First-principles data

PBEsol+DMFT predicts that a C-for-N substitution (CN) (next to 3 Mo and 3 W) in CrMo2N4W in P-6m2 (substitution level 1/16) has a largest lasting moment of a d shell in the paramagnet of 0.617 μB and a largest instantaneous moment of a d shell of 1.995 μB.